{"compound": "Hf₄AgSnN₂", "space_group": "P-6m2", "method": "PET-OMat-S (machine-learned potential)", "remark": "without LO-TO splitting", "highest zone-center phonon [cm⁻¹]": 507}